interstitial H in amorphous InGaZnO4 (cooled at 3 K/ps), charge -1, with H bonded to Ga at 1.70 Å, Zn at 1.87 Å, and 2.30 Å from the nearest O by r2SCAN (remark: a learned potential made the glass; this method's wavenumbers just missed their lab check) => highest harmonic vibrational frequency of H 1453 cm^-1, QTAIM charge of H -0.50 e
H at an O vacancy site in amorphous In Zn oxide with In and Zn in the atomic ratio 1:5, charge +1, with H bonded to Zn at 1.71 Å, Zn at 1.75 Å, and 2.89 Å from the nearest O by r2SCAN (remark: a learned potential made the glass; this method's wavenumbers just missed their lab check) => highest harmonic vibrational frequency of H 1368 cm^-1, QTAIM charge of H -0.46 e